| crystal | case | method | remark | energy of the transition state less that on the clean surface, both relative to the gas [eV] |
|---|---|---|---|---|
| the reaction CH3CH2OH* → CH3CHOH* + H* on Ir(111) precovered with 1.9 (Cp) per nm² | 1.61 nm² cell | rev-vdW-DF2 | this method missed its lab check on clean surfaces' barriers; the layer has a lower arrangement that the search missed; it binds differently on the clean surface; the clean surface's cell may differ in width | 0.14 |
| the reaction HCOOH* → COOH* + H* on Ru(0001) precovered with 1.3 hfac per nm² | 1.59 nm² cell, hfac: hexafluoroacetylacetonate | optB88-vdW//rev-vdW-DF2 | the same calculation in rev-vdW-DF2 missed its lab check on clean surfaces' barriers; the clean surface's cell may differ in width | -0.14 |
| CH3CH(CH3)OH* → CH3CH(CH2)OH* + H* on Rh(111) with 2.5 Me-amd per nm² | 1.57 nm² cell, Me-amd: N,N'-dimethylacetamidinate | RPBE//rev-vdW-DF2 | it binds differently on the clean surface; the clean surface's cell may differ in width | 0.67 |
| loss of one H atom from adsorbed HCOOH to the Mo(110) surface, leaving HCOO* and H*, at a N(CH3)2 precoverage of 4.5 per nm² | A = 1.12 nm² | optB88-vdW//rev-vdW-DF2 | the same calculation in rev-vdW-DF2 missed its lab check on clean surfaces' barriers; the barrier may be too high, as the path starts above the reactants' lowest state; the layer rearranges into a higher form than its reference, and a lower one may exist | 0.40 |